Simulation summary

compound & symmetry & theory & energy offset between the first and second valence bands [eV] \\
\hline
Na4SmDy3S8 & R-3m & r2SCAN & 0.00 \\
Li7(NH)3(NH2) & Pna2_1 & r2SCAN & 0.00 \\
LiMgHgBi & F-43m & r2SCAN & 0.87 \\
Be2Te7Cl6 & Pnnm & r²SCAN+rVV10 & 0.00 \\